Computed values

Calculations on Li4Tl2BeCl12 (P1, no. 1) with r2SCAN+rVV10 yield a net magnetic moment μ of 0.00 μ_B/atom.
Calculations on TlPb2Br5 (I4/mcm) with HSE06+D3 yield a net magnetic moment μ of 0.00 μ_B/atom.
Calculations on RbBa2I4Cl (I4/mcm, no. 140) with r2SCAN+rVV10 yield a net magnetic moment μ of 0.00 μ_B/atom.
Calculations on CaSn (Cmcm, no. 63) with DFT (r2SCAN) yield a net magnetic moment μ of 0.00 μ_B/atom.
Calculations on rubidium tribromide (I4/mcm, no. 140) with DFT (r2SCAN) yield a net magnetic moment μ of 0.00 μ_B/atom.
Calculations on NbSbS2 (P-6m2) with vdW-DF-cx yield a net magnetic moment μ of 0.00 μ_B/atom.
With DFT (r2SCAN), we obtain for LiPdZn2 (Fm-3m, no. 225) a net magnetic moment μ of 0.00 μ_B/atom.
With DFT (r2SCAN), we obtain for Cs2SiB4O9 (C2, no. 5) a net magnetic moment μ of 0.00 μ_B/atom.